{"formula": "LiMoO3Cl", "sg": "P21/m", "xc": "HSE", "calculated least direct gap [eV]": 3.09}
{"formula": "InAlS3", "sg": "C2/m, #12", "xc": "r²SCAN", "calculated least direct gap [eV]": 1.63}
{"formula": "lakargiite (calcium zirconate)", "xc": "r²SCAN+rVV10", "calculated least direct gap [eV]": 4.58}
{"formula": "Tl2BiCu3Se4", "sg": "P-1, #2", "xc": "HSE", "calculated least direct gap [eV]": 0.87}